With r2SCAN, we obtain for TiZr₂ [Pnma] an intraband plasma frequency of 2.33 eV, a Fermi-surface rms average of vF of 2.15 ×10⁵ m/s, an interconnect figure of merit ρλ of 21.1 ×10⁻¹⁶ Ω m², an ωp,min of 2.03 eV, a Drude plasma energy (maximum over directions) of 2.62 eV and a ρλ along the most favorable axis of 18.2 ×10⁻¹⁶ Ω m².
With r²SCAN+U, we obtain for tavorite-type LiMnPO₄F a net spin moment of 0.0 μB/atom.
With r2SCAN, we obtain for ordered Hf₀.₅Zr₀.₅B₂ [Pmmm] (remark: metallic, and in good metals electrons carry most of the heat) a carrier thermal conductivity at room temperature according to the Wiedemann–Franz law of 140 W/m-K, a B/G ratio of 1.02, a longitudinal sound velocity of 8.20 km/s, a S-wave velocity VS of 5.35 km/s, an average speed of sound of 5.86 km/s, a Debye temperature of 808 K and a κph,min of 2.3 W/m-K.
With r²SCAN+U, we obtain for V₂CuSrO₇ [Pnma] a mean Bader basin volume V_Bader of Sr of 16.9 Å^3, a mean Bader basin volume V_Bader of Cu of 9.8 Å^3, a mean Bader basin volume V_Bader of V of 7.5 Å^3 and a mean Bader basin volume V_Bader of O of 15.0 Å^3.
Calculations on RhAgSe₂ [P6₃/mmc] with r2SCAN yield a hole effective mass in the ab plane of 2.7 m_e and a c-axis hole mass mh,c of 1.1 m_e.
With r²SCAN+rVV10, we obtain for PuNaFr₂At₆ [Fm-3m] a nearest-neighbour Na–At distance of 3.14 Å, a nearest-neighbour Pu–At distance of 3.15 Å and a nearest-neighbour Fr–At distance of 4.45 Å.
With r²SCAN+U, we obtain for CaNiTi2O6 [C2/c] a hole effective mass at 9 degrees from the direction perpendicular to the ab plane of 1.8 m_e, a hole effective mass mh* at 9° from [100] of 4.3 m_e and a hole effective mass along [010] of 46 m_e.
Calculations on NbGaSrO₅ [C2/c] with r2SCAN yield a ΔE_hull of 9 meV per atom, a cohesive energy per atom of 6.00 eV/atom and a density of 5.02 g/cm^3.
With r2SCAN, we obtain for Y4Nb2In3C3 [C2/c] an intraband plasma frequency of 2.37 eV, a Fermi-surface rms average of vF of 3.31 ×10⁵ m/s, an interconnect figure of merit ρλ of 30.6 ×10⁻¹⁶ Ω m², an ωp,min of 1.30 eV, a Drude plasma energy (maximum over directions) of 2.79 eV and a ρλ along the most favorable axis of 22.5 ×10⁻¹⁶ Ω m².
Calculations on Ni₉Ge₂S₂ [I-4m2] with r2SCAN yield a width of the hyperbolic region of 0.00 eV and an average interband ε₂ between 800 and 2500 nm of 50.
With r2SCAN, we obtain for BaSiO₃ [P2₁/c] an average Bader charge of Ba of 1.64 e, an average Bader charge of Si of 3.30 e and an average Bader charge of O of -1.65 e.
Calculations on GaLaBa₂S₅ [Cmc2₁] with r²SCAN+rVV10 yield a ΔE_hull of 44 meV per atom, a cohesive energy per atom of 5.07 eV/atom and a density of 4.36 g/cm^3.
Calculations on AuNa₃O₂ [P4₂/mnm] with r2SCAN yield an E(VB) − E(VB−1) of 0.00 eV.
With r²SCAN+rVV10, we obtain for BiAg₂Sr₂Sb [P-6m2] an unsigned quadrupole coupling constant (QCC) of Bi of 277 MHz, a position of the highest-frequency peak in the bismuth NQR spectrum of 46.2 MHz, a Sb-site Vzz of -15.2 ×10²¹ V/m², an asymmetry parameter η of the Sb EFG tensor of 0.00, an unsigned quadrupole coupling constant (QCC) of Sb of 199 MHz and a position of the highest-frequency peak in the antimony NQR spectrum of 59.7 MHz.
With r2SCAN, we obtain for OsInLi₄O₆ [C2] a nearest-neighbour Os–O distance of 1.97 Å, a nearest-neighbour Li–O distance of 2.03 Å and a nearest-neighbour In–O distance of 2.16 Å.
Calculations on Al₂Ag₅F₁₂ [C2/m] with r²SCAN shifted to the HSE06 gap yield a principal refractive index at 589 nm approximately along b* of 2.68, a n(589 nm) at 6° from c of 1.82 and a refractive index at 589 nm nearly parallel to a* of 2.34.
With r2SCAN, we obtain for Al₃GaMg [P2₁/m] a Mg-site Vzz of 0.46 ×10²¹ V/m², an asymmetry parameter η of the Mg EFG tensor of 0.27, an unsigned quadrupole coupling constant (QCC) of Mg of 2.22 MHz, a position of the highest-frequency peak in the magnesium NQR spectrum of 0.656 MHz, a Ga-site Vzz of 3.98 ×10²¹ V/m² and an asymmetry parameter η of the Ga EFG tensor of 0.05.
Calculations on NbFeSe₃ [P2₁/m] with r²SCAN+rVV10 yield a Fe 3d PDOS at EF (states/eV/Fe atom) of 0.22, a Nb 4d PDOS at EF (states/eV/Nb atom) of 0.20 and a Se 4p PDOS at EF (states/eV/Se atom) of 0.097.
Calculations on Na2PuSbS4 [P2/m] with r2SCAN yield a ΔE_hull of 30 meV per atom, a cohesive energy per atom of 3.81 eV/atom, a density of 4.79 g/cm^3 and a formation energy per atom including spin-orbit coupling of -1.329 eV/atom.
With r2SCAN, we obtain for InNi₆La₁₂ [Im-3] an electronic DOS at the Fermi energy of 0.98 per eV per atom.
With r2SCAN, we obtain for RbTlGeO3 [P-1] a ΔE_hull of 27 meV per atom, a cohesive energy per atom of 4.13 eV/atom, a density of 5.55 g/cm^3 and a formation energy per atom including spin-orbit coupling of -1.569 eV/atom.
With r²SCAN+U, we obtain for Cr2WF8 [P-1] a Néel temperature of 70 K, a TMF of 107 K, a Curie-Weiss temperature θCW of -97 K, a magnon bandwidth of 23 meV, a spin-wave velocity along the fastest direction of 5.4 km/s and a smallest spin wave velocity of 3.4 km/s.
Calculations on PtIr₂NiLa₆ [R3] with r2SCAN yield an average Bader charge of La of 1.19 e, an average Bader charge of Ni of -1.41 e, an average Bader charge of Ir of -1.97 e and an average Bader charge of Pt of -1.76 e.
With r2SCAN, we obtain for CrW₄Ta₃ [P4/mmm] a ΔHf of 0.0 eV/atom.
Calculations on Bi₂MgEuRb₂ [P-4m2] with r²SCAN+rVV10 yield a Bi-site Vzz of -49.9 ×10²¹ V/m², an asymmetry parameter η of the Bi EFG tensor of 0.63, an unsigned quadrupole coupling constant (QCC) of Bi of 509 MHz and a position of the highest-frequency peak in the bismuth NQR spectrum of 82.1 MHz.
Calculations on CrAlO₄ [Cmmm] with r²SCAN+U yield a chromium site moment of 1.23 Bohr magnetons.
With r²SCAN+rVV10 shifted to the HSE06 gap, we obtain for C₁₈H₁₄BrNO₂S [P-1] an E_onset (direct absorption, α = 1/μm) of 3.93 eV, a calculated absorption onset relative to the band gap of 0.02 eV, an E_onset (direct absorption, α = 10/μm) of 3.96 eV, a linear absorption coefficient (direct transitions, 589 nm) of 0.00 per μm and a maximum theoretical PV efficiency for a 0.5-micrometer-thick absorber (direct absorption only) of 0.1 %.
Calculations on IrRh₂Ba₃O₉ [R-3m] with r2SCAN yield a Rh-site Vzz of 10.4 ×10²¹ V/m² and an asymmetry parameter η of the Rh EFG tensor of 0.00.
With r2SCAN, we obtain for AgDyFr₂F₆ [Fm-3m] a nearest-neighbour Dy–F distance of 2.17 Å, a nearest-neighbour Ag–F distance of 2.47 Å and a nearest-neighbour Fr–F distance of 3.29 Å.
Calculations on β-VO(SO4) [Pnma] with HSE06 yield a maximum absolute site-projected moment within V spheres of 0.73 Bohr magnetons and a maximum absolute site-projected moment within O spheres of 0.12 Bohr magnetons.
Calculations on AgNa₂Br₃ [Immm] with r²SCAN+rVV10 yield a Na-site Vzz of -0.047 ×10²¹ V/m², an asymmetry parameter η of the Na EFG tensor of 0.01, an unsigned quadrupole coupling constant (QCC) of Na of 0.117 MHz, a position of the highest-frequency peak in the sodium NQR spectrum of 0.059 MHz, an Ag-site Vzz of 0.72 ×10²¹ V/m² and an asymmetry parameter η of the Ag EFG tensor of 0.78.
With r2SCAN, we obtain for PuB2 [P6/mmm] an imaginary part of the interband dielectric function at 0.5 eV of 66, an imaginary part of the interband dielectric function at 0.75 eV of 46, an imaginary part of the interband dielectric function at 1 eV of 37, an imaginary part of the interband dielectric function at 1.25 eV of 28, an imaginary part of the interband dielectric function at 1.5 eV of 28 and an imaginary part of the interband dielectric function at 2 eV of 21.